Calculated properties

interstitial hydrogen near the interface between SiO2 and Si(110), 2.2 Å from interface 1 into the Si, q = +1: bonded to 2 Si, q = -1: bonded to 1 Si; DFT-r2SCAN (remark: one site in one model; one charge is only metastable; the same calculation in HSE06 missed its lab check); E(+1/0) − EV, with EV of Si: 0.94 eV